[hybrid DFT (HSE06)] Mg4Au3Ga (P4/mmm), neutral Au-on-Ga antisite, 32-atom cell: density of electronic states g(E) within roughly 0.4 eV on either side of the Fermi level = 0.236 states/eV per atom
[DFT-PBEsol] Cu3SbSe4 (Pmn21): density of electronic states g(E) within roughly 0.4 eV on either side of the Fermi level = 0.425 states/eV per atom
[DFT (r2SCAN)] Co8 Mo1 Nb2 Ta1 (P3m1): density of electronic states g(E) within roughly 0.4 eV on either side of the Fermi level = 1.212 states/eV per atom, spin polarization ratio near the Fermi energy = -20.97 %, maximum spin magnetic moment on a single atom = 1.626 Bohr magnetons
[HISS] As1 Ga1 S2 Y4 (P2/m): density of electronic states g(E) within roughly 0.4 eV on either side of the Fermi level = 0.195 states/eV per atom
[DFT-PBEsol] O8 Sr1 V3 (C2/m): density of electronic states g(E) within roughly 0.4 eV on either side of the Fermi level = 0.312 states/eV per atom, spin polarization ratio near the Fermi energy = 80.61 %, maximum spin magnetic moment on a single atom = 0.699 Bohr magnetons
[AM05] Mg1 Ru5 Y6 (C2/m): density of electronic states g(E) within roughly 0.4 eV on either side of the Fermi level = 0.687 states/eV per atom
[DFT-PBEsol] In1 Mg1 Sc1 Zn1 (F-43m), point defect Ag_Mg, 1 in 8: density of electronic states g(E) within roughly 0.4 eV on either side of the Fermi level = 0.372 states/eV per atom
[DFT (r2SCAN)] Li3Tl (Fm-3m), neutral Li vacancy (next to 8 Li), 32-atom cell: density of electronic states g(E) within roughly 0.4 eV on either side of the Fermi level = 0.369 states/eV per atom
[MGGAC] Ge1 La6 Te5 (C2/m), point defect Br_Te (site 3 of 3), 1 in 15: density of electronic states g(E) within roughly 0.4 eV on either side of the Fermi level = 0.537 states/eV per atom
[r2SCAN+SOC] NiAs-type SnCu: density of electronic states g(E) within roughly 0.4 eV on either side of the Fermi level = 0.287 states/eV per atom
[OFR2] Al3 Ir2 (P-3m1): density of electronic states g(E) within roughly 0.4 eV on either side of the Fermi level = 0.482 states/eV per atom
[MS-B86bl] GaAl5 (P-6m2), Sn substituting for Ga, 1 in 4: density of electronic states g(E) within roughly 0.4 eV on either side of the Fermi level = 0.397 states/eV per atom